Simulation summary

According to r2SCAN+rVV10, the band of the Si-H stretch of SiH bonded to three Si (2 modes per cell) at the reacting site before the step SiH2Cl2(g) → SiH2Cl* + Cl* (at two bonded surface atoms (bare Ge and bare Ge)) on otherwise H-covered Si(110) (1.3 nm² cell) (remark: not checked against measurements; this method's intensities are noisy on Si and Ge, and weak ones by twofold or more) has an absolute IR intensity A per cell (E-field perpendicular to the surface) of 24 km/mol.
According to PBEsol, the band of the bend of OH bonded to Si (mixed with the motion of the slab's own bonds; Si-O stretch of OH bonded to Si; 2 modes per cell) at the reacting site before the step O-H* + InMe3 → O-InMe2* + CH4 on OH-terminated α-cristobalite SiO2(101) with 4.9 single Si-OH groups per nm² (1.6 nm² cell) (remark: not checked against measurements) has an absolute IR intensity A per cell (E-field perpendicular to the surface) of 11 km/mol.
According to rev-vdW-DF2, the band of the scissor of NH2 bonded to two Si (one mode per cell) at the reacting site after the step N-H* + MoF6 → N-MoF5* + HF on β-Si3N4(0001) surface terminated with 6.0 NH2 and 6.0 NH per nm² (1.5 nm² cell) (remark: not checked against measurements; the product may have lower forms) has an absolute IR intensity A per cell (E-field perpendicular to the surface) of 16 km/mol.